bcc Y: calculated and measured properties

### Density
| source | value | notes |
|---|---|---|
| r2SCAN+rVV10 | 4.43 g/cm³ | calculated |
| lab | 4.254 g/cm³ | β, bcc, high-temperature phase, actual measurement temperature unclear |
| lab | 4.25 g/cm³ | β, bcc, high-temperature phase |